Simulation summary

Crystal, Space group, Case, Theory, Remark, Result
NiSi₂, -, "{100}-microfaceted close-packed step (A step) on the (111) surface, fluorite structure, unreconstructed, Si-Ni-Si trilayer-terminated terraces, stoichiometric single-layer step, vicinal (112) surface, terrace width 8.8 Å, most stable edge termination in PBEsol at mid-range chemical potentials, lowest-coordinated atom 5-fold Si, for the 6-fold coordinated Si atom (cutoff 2.80 Å)", PBEsol, -, z − z_bulk (z along the outward normal of the vicinal surface) -0.10 Å; average change from bulk in the lengths of bonds to neighboring atoms -1.6 %
Cu, Fm3̄m, "kink in a step parallel to the [011] direction on the (100) facet, kinked (29 5̄ 3) surface without reconstruction, kink separation 10.1 Å, terraces of width 9.1 Å, 11-coordinate copper atom counting bonds up to 3.03 Å", PBEsol, -, z − z_bulk (z along the outward normal of the vicinal surface) 0.03 Å; average change from bulk in the lengths of bonds to neighboring atoms -0.5 %; mean energy of the filled d states (E_F set to zero) -2.83 eV
CoSi2, Fm-3m, "(311) surface, fluorite-type structure, 16.0 Å slab, relaxed in the 1×1 cell, cut between atomic planes 0.40 Å apart, with Co outermost on one side and Si on the other, on the side cut with Co outermost, for the outermost Si atom", r²SCAN, may be of another magnetic state; r2SCAN probably overstates the clean faces' magnetism, outward displacement from the ideal bulk position 0.03 Å; lateral atomic relaxation from the bulk-truncated position 0.16 Å; Bader charge 0.38 e; d_min(Si-Co) 2.278 Å
RuAl, Pm3̄m, "ledge along [001] on the (110)-oriented surface, unreconstructed single-layer step, vicinal (430) surface, terrace width 14.7 Å, second most stable edge termination in PBEsol at mid-range chemical potentials, lowest-coordinated atom Ru (CN 8), deficit of 0.5 Al atoms per period relative to bulk and terraces, for the Ru atom with CN 11 (cutoff 3.09 Å)", PBEsol, -, z − z_bulk (z along the outward normal of the vicinal surface) 0.10 Å; average change from bulk in the lengths of bonds to neighboring atoms 0.0 %; mean energy of the filled d states (E_F set to zero) -2.09 eV
NiAl, Pm-3m, "step along [011] on the Al-ended (100) surface, unreconstructed, one layer high, from the vicinal (2 -1 1) surface with terraces 4.0 Å wide, second lowest-energy edge termination in PBEsol at midway chemical potentials, whose least coordinated atom is Ni with 8 neighbours, with 1 fewer Al atom per period than the crystal and its terraces would have, for the Ni atom with 8 neighbours within 2.98 Å", PBEsol, -, z − z_bulk (z along the outward normal of the vicinal surface) -0.22 Å; average change from bulk in the lengths of bonds to neighboring atoms -3.6 %; mean energy of the filled d states (E_F set to zero) -1.83 eV
NiSi(001) surface, Pnma, "MnP-type structure, axes b < a < c, 16.7 Å slab, relaxed in the 1×1 cell, cut between atomic planes 0.93 Å apart, with Si outermost on both sides, for the Si atom 1.60 Å below the outermost atom", r²SCAN, -, outward displacement from the ideal bulk position 0.06 Å; lateral atomic relaxation from the bulk-truncated position 0.02 Å; Bader charge 0.55 e; d_min(Si-Ni) 2.266 Å
SrTiO₃(100) surface, Pm3̄m, "cubic perovskite structure, 15.6 Å slab, relaxed in the 1×1 cell, cut between atomic planes 1.95 Å apart, with Sr and O outermost on one side and Ti and O on the other, on the side cut with Ti and O outermost, for the O atom 1.94 Å below the outermost atom", r²SCAN, "in r2SCAN the structure is unstable, or nearly so, even before it's strained; may depend on the slab's thickness", outward displacement from the ideal bulk position 0.00 Å; lateral atomic relaxation from the bulk-truncated position 0.03 Å; Bader charge -1.28 e; d_min(O-Ti) 1.837 Å
Mo, Im3̄m, "ledge along [001] on the (110)-oriented surface, unreconstructed monatomic step, vicinal (210) surface, terrace width 6.6 Å, Mo atom with coordination number 8 (cutoff 3.25 Å)", PBEsol, -, z − z_bulk (z along the outward normal of the vicinal surface) -0.22 Å; average change from bulk in the lengths of bonds to neighboring atoms -3.4 %; mean energy of the filled d states (E_F set to zero) -2.14 eV
Ir, Fm-3m, "(310) surface, 15.8 Å slab, relaxed in the 1×1 cell, cut between atomic planes 0.61 Å apart, for the Ir atom 2.27 Å below the outermost atom", r²SCAN, -, outward displacement from the ideal bulk position -0.02 Å; lateral atomic relaxation from the bulk-truncated position 0.04 Å; Bader charge 0.07 e; nearest-neighbour Ir-Ir distance 2.577 Å
TiN, Fm3̄m, "step B, running along a close-packed row and exposing a triangular microfacet, on the nitrogen-terminated (111) surface, unreconstructed, one layer high, from the vicinal (221) surface with terraces 8.6 Å wide, second lowest-energy edge termination in PBEsol at midway chemical potentials, whose least coordinated atom is N with 2 neighbours, with 0.33 more N atoms per period than the crystal and its terraces would have, mean over the N atoms with 3 neighbours within 2.53 Å", PBEsol, -, z − z_bulk (z along the outward normal of the vicinal surface) -0.18 Å; average change from bulk in the lengths of bonds to neighboring atoms -9.2 %
Fe(110) surface, Im3̄m, "Fe atom 1.96 Å beneath the top atom of a relaxed 1×1 slab, 15.8 Å thick, cleaved across a 1.97 Å interlayer gap", PBEsol, -, outward displacement from the ideal bulk position -0.01 Å; lateral atomic relaxation from the bulk-truncated position 0.00 Å; Bader charge 0.01 e; nearest-neighbour Fe-Fe distance 2.412 Å; site-resolved magnetic moment 2.17 μ_B
TiSi₂(100) surface, Fddd, "C54 structure, axes b < a < c, 16.5 Å slab, relaxed in the 1×1 cell, cut between atomic planes 0.62 Å apart, with Si outermost on both sides, for the outermost Si atom", r²SCAN, r2SCAN probably overstates the clean faces' magnetism, outward displacement from the ideal bulk position -0.16 Å; lateral atomic relaxation from the bulk-truncated position 0.74 Å; Bader charge -0.53 e; nearest-neighbour Si-Si distance 2.392 Å; site-resolved magnetic moment 0.01 μ_B
MoSi₂, -, "ledge along [001] on the (110)-oriented surface, C11b structure, unreconstructed, one layer high, from the vicinal (210) surface with terraces 6.8 Å wide, mean over the Si atoms with 8 neighbours within 3.13 Å", PBEsol, -, z − z_bulk (z along the outward normal of the vicinal surface) -0.04 Å; average change from bulk in the lengths of bonds to neighboring atoms -0.7 %
Ta, Im3̄m, "ledge along [11̄0] on the (110)-oriented surface, vicinal (5 5 2̄), 8.2 Å terraces, step height 1 ML, no reconstruction, avg. over Ta sites with CN = 10 for r_cut = 3.41 Å", PBEsol, -, z − z_bulk (z along the outward normal of the vicinal surface) -0.10 Å; average change from bulk in the lengths of bonds to neighboring atoms -1.6 %; mean energy of the filled d states (E_F set to zero) -1.57 eV
Ga₂O₃(001) surface, C2/m, "β-gallia-type structure, axes b < c < a, β = 104°, 17.0 Å slab, relaxed in the 1×1 cell, cut between atomic planes 0.71 Å apart, with O outermost on both sides, for the outermost O atom", r²SCAN, may depend on the slab's thickness, outward displacement from the ideal bulk position -0.11 Å; lateral atomic relaxation from the bulk-truncated position 0.19 Å; Bader charge -1.20 e; d_min(O-Ga) 1.789 Å
MgAl₂O₄(311) surface, Fd3̄m, "spinel structure, 14.6 Å slab, relaxed in the 1×1 cell, a cut that shares one atomic plane's atoms between the two sides, with O outermost on both sides, on one of the slab's two faces, for the Mg atom 0.44 Å below the outermost atom", r²SCAN, may depend on the slab's thickness, outward displacement from the ideal bulk position 0.11 Å; lateral atomic relaxation from the bulk-truncated position 0.10 Å; Bader charge 1.69 e; d_min(Mg-O) 1.94 Å
HfSi2, Cmcm, "(001) surface, C49 structure, axes c < a < b, 18.2 Å slab, relaxed in the 1×1 cell, cut between atomic planes 1.82 Å apart, with Hf and Si outermost on both sides, for the Si atom 1.88 Å below the outermost atom", r²SCAN, -, outward displacement from the ideal bulk position 0.09 Å; lateral atomic relaxation from the bulk-truncated position 0.01 Å; Bader charge -0.56 e; nearest-neighbour Si-Si distance 2.483 Å
Pt, Fm3̄m, "A-step kink (close-packed edge, square microfacet) on (111) terraces, unreconstructed vicinal (15 13 23) surface, kink spacing 12.5 Å, terrace width 9.1 Å, Pt atom with coordination number 8 (cutoff 3.32 Å)", PBEsol, -, z − z_bulk (z along the outward normal of the vicinal surface) -0.13 Å; average change from bulk in the lengths of bonds to neighboring atoms -1.1 %; mean energy of the filled d states (E_F set to zero) -2.69 eV
WSi₂, -, "ledge along [11̄1] on the (110)-oriented surface, C11b structure, unreconstructed, one layer high, from the vicinal (3 2 -1) surface with terraces 9.8 Å wide, third lowest-energy edge termination in PBEsol at midway chemical potentials, whose least coordinated atom is W with 5 neighbours, with 1 fewer Si atom per period than the crystal and its terraces would have, for the Si atom with 7 neighbours within 3.13 Å", PBEsol, -, z − z_bulk (z along the outward normal of the vicinal surface) -0.03 Å; average change from bulk in the lengths of bonds to neighboring atoms -0.1 %
Ru, P63/mmc, "step along [0001] on the (10-10) surface, unreconstructed, terrace ending in a close pair of planes, one layer high, from the vicinal (6-1-50) surface with terraces 14.8 Å wide, second lowest-energy edge termination in PBEsol, whose least coordinated atom is Ru with 5 neighbours, for the Ru atom with 5 neighbours within 3.15 Å", PBEsol, -, z − z_bulk (z along the outward normal of the vicinal surface) -0.32 Å; average change from bulk in the lengths of bonds to neighboring atoms -4.6 %; mean energy of the filled d states (E_F set to zero) -2.50 eV
Al₃Sc, -, "open step edge parallel to [112̄] between (111) terraces, L12 structure, unreconstructed, one layer high, from the vicinal (132) surface with terraces 5.8 Å wide, second lowest-energy edge termination in PBEsol at midway chemical potentials, whose least coordinated atom is Al with 6 neighbours, with 0.33 fewer Sc atoms per period than the crystal and its terraces would have, for the Al atom with 8 neighbours within 3.46 Å", PBEsol, -, z − z_bulk (z along the outward normal of the vicinal surface) -0.03 Å; average change from bulk in the lengths of bonds to neighboring atoms -1.3 %
MgO, Fm-3m, "(110) surface, 16.3 Å slab, relaxed in the 1×1 cell, cut between atomic planes 1.48 Å apart, with Mg and O outermost on both sides, for the Mg atom 0.09 Å below the outermost atom", r²SCAN, -, outward displacement from the ideal bulk position -0.13 Å; lateral atomic relaxation from the bulk-truncated position 0.00 Å; Bader charge 1.65 e; d_min(Mg-O) 1.995 Å